Task: estimate the rev-vdW-DF2 result for BN (Fmm2) ((010) in-plane biaxial strain of -0.75%).
Answer: longest N bond length in the first coordination shell 1.439 Å and lattice strain Δd/d0 of the (010) planes -0.070 %

Task: estimate the r2SCAN+rVV10 result for TaVO5 (Pm) (at 4.5 gigapascals).
Answer: hole eff. mass (directional harmonic avg.) 1.828 m_e